Simulation summary

1. hydroxylated monoclinic HfO2(-111), with 2.3 terminal OH and 2.3 bridging OH per nm², surface Hf atom (bonded to 6 O, and to N of the adsorbate; 1.8 Å below the adsorbate-free surface's top heavy atom; one of 2 alike) beside the adsorbed product of the step O-Hf(NEtMe)3* + O3 → O-Hf(NEtMe)2(NMeCHMe-OOOH)* (earlier: Hf(NEtMe)4 binds at O-H and loses NEtMe as HNEtMe), coverage 0.76 per nm²: r2SCAN ΔSCF on r2SCAN+rVV10 geometries (remark: its lab check passed, but had no case like this; the product may have lower forms; less sure for a transition metal in a compound) core-level Hf 4f7/2 binding-energy shift (relative to the substrate's own line) 0.03 eV, initial-state part of the Hf 4f7/2 shift (relative to the substrate's own line) 0.05 eV, final-state (screening) part of the Hf 4f7/2 shift (relative to the substrate's own line) -0.02 eV
2. amorphous SiO₂ after drying, with 1.4 free OH/nm² and exposed, strained Si centers, Hf atom (bonded to 4 I, and to O of the surface) of intact adsorbed HfI4, adsorbate coverage of 0.69 per nm²: HSE06 ΔSCF on r2SCAN+rVV10 geometries (remark: not checked against measurements; one small patch, and a learned potential made the glass; the surface is metastable, as it has a lower form; at best metastable, as a reacted form is lower; less sure for a transition metal in a compound) core-level Hf 4f7/2 binding-energy shift (relative to Hf bonded to 4 I in gaseous HfI4) -0.50 eV